Formula & Case & Functional & Remark & Result \\
\hline
HBr adsorbed on amorphous SiO2 with 4.1 Si-CH3 per nm² & coverage 0.69 per nm², intact & HSE06-D3//r2SCAN+rVV10 & not checked against measurements; one small patch, and a learned potential made the glass & ΔE_ads (negative means binding) -0.44 eV \\
aqueous reaction SiF3(OSi(OSiH3)3) + H3PO4 → SiF3(OP(O)(OH)2) + Si(OH)(OSiH3)3 & solutes in molecular (undissociated) form, 1 M in pure water, implicit solvation only & ωB97M-V/SMD//B3LYP-D4 & checked against only a few measurements & ΔG_rxn at 25 °C 19.7 kJ mol⁻¹; electronic energy change of the reaction 25.2 kJ mol⁻¹ \\